{"compound": "clean (111) surface of platinum in comparison with amorphous HfO2 bearing 6.7 OH per square nanometer", "system": "initial uptake of tetrakis(dimethylamido)hafnium after the inhibitor bis(dimethylamino)dimethylsilane (100 Pa; a layer with a one-molecule gap in each cell wherever it stays), precursor at 10 Pa", "method": "transition-state theory on rev-vdW-DF2//r2SCAN+rVV10 (no better than guessing on published processes)", "remark": "this method missed its lab check on sticking probabilities; first steps on ideal surfaces, not a film's selectivity; one patch of a glass that a learned potential made; this approach missed its lab check on selectivity; uptake on HfO2 may be too high; uptake on Pt(111) may be too high", "log10 of the Pt(111)/HfO2 uptake rate ratio at 150 °C": 0.0, "log10 of the Pt(111)/HfO2 uptake rate ratio at 250 °C": 0.0, "log10 of the Pt(111)/HfO2 uptake rate ratio at 350 °C": 0.3}